1. protonolysis reaction RuO(NH2)F3(g) + NH3(g) → RuO(NH2)2F2(g) + HF(g): ωB97M-V//ωB97X-D3(BJ) (remark: this method missed its lab check on activation energies) ΔH‡ (298 K, singlet path, vs. separated reactants) -23.6 kJ mol⁻¹
2. vapor-phase conversion of Al(CH3)2Cl and SiH2I2 into Al(CH3)2I and SiH2ClI by exchange of ligands: CCSD(T)//ωB97X-D3(BJ) (remark: not checked against measurements; its basis overbinds saddles with such heavy atoms, so the barrier is probably too low) ΔH‡ (298 K, singlet path, vs. separated reactants) 44.4 kJ mol⁻¹
3. protonolysis reaction MoCl2I3(g) + HI(g) → MoClI4(g) + HCl(g): PBE0-D3(BJ)//ωB97X-D3(BJ) (remark: the same calculation in ωB97M-V missed its lab check on activation energies) activation enthalpy ΔH‡ at 298 K for the doublet pathway from isolated reactants 16.4 kJ mol⁻¹
4. the gas-phase oxygen transfer TaHCp2 + N2O → TaH(O)Cp2 + N2: ωB97M-V//ωB97X-D3(BJ) (remark: this method missed its lab check on activation energies; strong spin-orbit coupling is left out; a far lower saddle may exist) enthalpy of activation at 298 K (triplet pathway, from separated reactants) 30.6 kJ mol⁻¹
5. protonolysis reaction B(CH3)2(NH2)(g) + NH3(g) → B(CH3)(NH2)2(g) + CH4(g): PBE0-D3(BJ)//ωB97X-D3(BJ) (remark: the same calculation in ωB97M-V missed its lab check on activation energies) ΔH‡ (298 K, singlet path, vs. separated reactants) 152.6 kJ mol⁻¹
6. the gas-phase oxidative addition RhH(PF3)3 + HCl → RhH2Cl(PF3)3: r2SCAN-D4//ωB97X-D3(BJ) (remark: the same calculation in ωB97M-V missed its lab check on activation energies) ΔH‡ (298 K, singlet path, vs. separated reactants) -4.3 kJ mol⁻¹
7. the gas-phase protolysis Ta(CH3)3Cl2 + HBr → Ta(CH3)3BrCl + HCl: ωB97M-V//ωB97X-D3(BJ) (remark: this method missed its lab check on activation energies) ΔH‡ (298 K, singlet path, vs. separated reactants) 49.7 kJ mol⁻¹
8. protonolysis reaction InH2F(g) + H2(g) → InH3(g) + HF(g): r2SCAN-D4//ωB97X-D3(BJ) (remark: the same calculation in ωB97M-V missed its lab check on activation energies; the saddle lies below the separated products) ΔH‡ (298 K, singlet path, vs. separated reactants) 66.0 kJ mol⁻¹
9. the gas-phase protolysis Nb(CH3O)5 + HCl → Nb(CH3O)4Cl + CH3OH: PW6B95-D3(BJ)//ωB97X-D3(BJ) (remark: the same calculation in ωB97M-V missed its lab check on activation energies) ΔH‡ (298 K, singlet path, vs. separated reactants) -23.3 kJ mol⁻¹
10. formation of Ru(SiH2ClO)ClF4 from RuOF4 and SiH2Cl2 via gas-phase addition: r2SCAN-D4//ωB97X-D3(BJ) (remark: not checked against measurements; spin-contaminated; part of the path wasn't followed, so the barrier may be higher) ΔH‡ (298 K, singlet path, vs. separated reactants) 96.9 kJ mol⁻¹
11. the gas-phase ligand exchange InCl3 + SiH(CH3)3 → InHCl2 + SiCl(CH3)3: PBE0-D3(BJ)//ωB97X-D3(BJ) (remark: not checked against measurements) ΔH‡ (298 K, singlet path, vs. separated reactants) 39.8 kJ mol⁻¹
12. protonolysis reaction MoO2(CH3O)Cl(g) + CH3OH(g) → MoO2(CH3O)2(g) + HCl(g): ωB97M-V//ωB97X-D3(BJ) (remark: this method missed its lab check on activation energies) ΔH‡ (298 K, singlet path, vs. separated reactants) 22.6 kJ mol⁻¹
13. gas-phase protolysis Pt(CH3)3Cp + CH3OH → Pt(CH3O)(CH3)3 + CpH: PW6B95-D3(BJ)//ωB97X-D3(BJ) (remark: the same calculation in ωB97M-V missed its lab check on activation energies; the saddle lies below the separated products) ΔH‡ (298 K, singlet path, vs. separated reactants) 92.3 kJ mol⁻¹
14. the gas-phase abstraction HfF4 + GeH3 → HfF3 + GeH3F: r2SCAN-D4//ωB97X-D3(BJ) (remark: the same calculation in ωB97M-V missed its lab check on activation energies; the saddle lies below the separated products; strong spin-orbit coupling is left out) activation enthalpy ΔH‡ at 298 K for the doublet pathway from isolated reactants 84.8 kJ mol⁻¹
15. reaction NiCl2(g) + SiHCl3(g) → Ni(SiCl3)Cl(g) + HCl(g): PW6B95-D3(BJ)//ωB97X-D3(BJ) (ωB97X-V for some structures) (remark: not checked against measurements; the saddle lies below the separated products) ΔH‡ (298 K, singlet path, vs. separated reactants) 84.7 kJ mol⁻¹
16. formation of IrH(CH2CHCH2)(OH)(CO)2 from Ir(CH2CHCH2)(CO)2 and H2O by gas-phase oxidative addition: PBE0-D3(BJ)//ωB97X-D3(BJ) (remark: the same calculation in ωB97M-V missed its lab check on activation energies) ΔH‡ (298 K, singlet path, vs. separated reactants) 139.9 kJ mol⁻¹